First-principles data

Formula, Case, Theory, Remark, z coordinate relative to the highest non-hydrogen atom of the slab without adsorbate [Å]
bare (-111) surface of monoclinic HfO₂, "O atom (in C12H10Co2O6; bonded to C, and to Hf of the surface; O-C 1.17 Å, O-surface Hf 2.55 Å; one of 2 alike) of reacted dicobalt hexacarbonyl tert-butylacetylene (rearranged), surface coverage 0.76 nm⁻²", r2SCAN+rVV10, other products may be lower, 1.5
bare (001) surface of monoclinic ZrO₂, "O atom (in ClMoO2; bonded to Mo, and to Zr of the surface; O-Mo 1.77 Å, O-surface Zr 2.20 Å) of reacted MoO2Cl2 (split into ClMoO2 (on O and Zr) and Cl (on Zr)), surface coverage 0.93 nm⁻²", r2SCAN+rVV10, "the surface is metastable, as it has a lower form; other products may be lower", 1.1
"Ir(111)-(2×2)-O (θ = 1/4, fcc sites)", "C atom (bonded to 3 H and C) of intact adsorbed (1,3-cyclohexadiene)(methylcyclopentadienyl)iridium, surface coverage 0.98 nm⁻²", r2SCAN+rVV10, "partly dissociated, with a bond stretched by over 18%; a bond of the surface opens", 2.5
"bare Si0.5Ge0.5(100), with buckled dimers (p(2×2))", "Cl atom (bonded to Ta; Cl-Ta 2.25 Å) of intact adsorbed TaCl5, coverage 0.82 per nm²", r2SCAN+rVV10, "one random arrangement of the alloy; partly dissociated, with a bond stretched by over 18%", 2.6